Calculated properties

| Compound | System | Functional | Remark | Ionisation energy [eV] |
|---|---|---|---|---|
| ZnSnO2 | 2D sheet | DFT (PBE) | doubtful | 4.15 |